Simulation summary

crystal	symmetry	case	functional	remark	substitution energy [eV]
trigonal Si$_2$CGe	P3m1	N dopant on a C site (site 1 of 2), site fraction 1/8	GGA-PBE	-	0.02
monoclinic ordered Ge$_{0.4}$Si$_{0.6}$	C2/m	As dopant on a Ge site (next to 1 Ge and 3 Si), site fraction 1/12	GGA-PBEsol	-	0.48
GeSb$_2$SeTe$_3$	-	Br dopant on a Se site in a sheet, site fraction 1/4	GGA-PBEsol	-	-0.31
trigonal In$_2$Ga$_2$Se$_3$Te	P3m1	Mn dopant on an In site (site 1 of 2), site fraction 1/8	PET-OMat-S (machine-learned potential)	doubtful: it includes the strain energy of another functional's geometry	0.96
rhombohedral ordered Sn$_{0.375}$Si$_{0.625}$	R3m	Sb dopant on a Si site (site 4 of 5), (0001)-oriented, in-plane biaxial strain of +1.6%, 1 of 20 sites doped	LDA	-	0.20
zinc-blende SiGe	F-43m	Ga substituting for Si, 1 in 16	GGA-PBEsol	-	0.15
tetragonal CoNiSi$_4$	P4/mmm	Mn dopant on a Ni site, site fraction 1/4	MACE-MPA-0 (machine-learned potential)	-	0.57
cubic MoNiSi	F-43m	Pd dopant on a Ni site, site fraction 1/8	GGA-PBE	doubtful	0.21
rock-salt AgCl	-	Cd dopant on an Ag site, site fraction 1/16	revTPSS	doubtful: it includes the strain energy of another functional's geometry	-0.15
trigonal ordered Mg$_{0.5}$Zn$_{0.5}$O	P3m1	Ga dopant on a Zn site (site 1 of 2), site fraction 1/8	PET-OMat-S (machine-learned potential)	-	0.17
A15 Mo3Si	Pm-3n	Ga substituting for Si, 1 in 8	r²SCAN	-	0.46
rhombohedral Zr$_4$MoC$_5$	R-3m	Ta dopant on a Zr site (site 1 of 2), site fraction 1/12	MACE-MPA-0 (machine-learned potential)	-	0.38
monoclinic Cs$_2$TiPS	P2/m	Se dopant on a P site, site fraction 1/5	PET-OMat-S (machine-learned potential)	-	-0.82
TiMo2NbS8	P3m1	Sb substituting for Mo (site 2 of 2), 1 in 6	vdW-DF-cx	doubtful: it includes the strain energy of another functional's geometry	4.89
monoclinic GeSiN$_2$O	P2$_1$	B dopant on a Si site, site fraction 1/6	MACE-MPA-0 (machine-learned potential)	-	1.63
monoclinic Bi$_2$Sb$_2$Se$_3$Te$_3$	Cm	Pb dopant on a Bi site (next to 6 Se), site fraction 1/6	LDA	doubtful: it includes the strain energy of another functional's geometry	0.12
GeGaSbTe$_4$	-	Al dopant on a Ge site in a sheet, site fraction 1/4	GGA-PBE	doubtful: it includes the strain energy of another functional's geometry	-0.74
monoclinic Cd$_3$Zn$_2$S$_3$Se$_2$	Cm	P dopant on a S site (next to 1 Cd and 3 Zn), site fraction 1/9	MACE-MPA-0 (machine-learned potential)	-	1.29
trigonal CdBeSeTe	P3m1	Br dopant on a Te site, site fraction 1/9	WC	doubtful: it includes the strain energy of another functional's geometry	1.14
rhombohedral ordered Ge$_{0.875}$Si$_{0.125}$	R3	As dopant on a Si site, site fraction 1/4	PET-OMAD-S (machine-learned potential)	-	-0.01
Pt5NiGe3Si	Amm2	Sn substituting for Ge (7-fold site), 1 in 9	GGA-PBEsol	-	0.33
kyanite (Al$_2$SiO$_5$)	-	Ge dopant on a Si site (site 2 of 2), site fraction 1/4	GGA-PBEsol	-	3.41
Bi$_2$InSbS$_2$Te$_4$	-	Mg dopant on a Bi site (site 2 of 2) in a sheet, site fraction 1/4	GGA-PBE	doubtful: it includes the strain energy of another functional's geometry	-0.57
SnSi3C2Ge2	Pmm2	P substituting for Ge (2-fold site), under +3% of biaxial strain in the (001) plane (on the ordered crystal's own axes), 1 in 8	LDA	-	-0.22
tetragonal Ni$_6$CuAl	P4/mmm	Pd dopant on a Cu site, site fraction 1/4	GGA-PBEsol	-	-0.01
tetragonal ordered AlAs$_{0.5}$P$_{0.5}$	P-4m2	Ga dopant on an Al site, site fraction 1/16	MACE-MPA-0 (machine-learned potential)	-	0.35
rhombohedral HfZr$_3$C$_3$N	R3m	W dopant on a Hf site, site fraction 1/4	GGA-PBE	doubtful: it includes the strain energy of another functional's geometry	3.13
tetragonal ordered Ru$_2$As$_{0.5}$P$_{0.5}$	P4mm	Ge dopant on an As site, site fraction 1/4	PET-OMAD-S (machine-learned potential)	-	-0.09
orthorhombic ZrTiN$_2$I$_2$	Pmm2	Se dopant on an I site (3-fold site), site fraction 1/8	MACE-MPA-0+D3(BJ) (machine-learned potential)	-	0.96
triclinic SiO$_2$	P1	Al dopant on a Si site (site 3 of 4), site fraction 1/8	revPBE	doubtful: it includes the strain energy of another functional's geometry	1.96
monoclinic Na$_2$Cu$_2$TeO$_6$	C2/m	Ta dopant on a Te site, site fraction 1/4	r²SCAN	doubtful: it includes the strain energy of another functional's geometry	-5.36
trigonal ordered In$_{0.25}$Ga$_{0.75}$S	P3m1	Pb dopant on an In site, site fraction 1/4	rev-vdW-DF2	doubtful: it includes the strain energy of another functional's geometry	1.64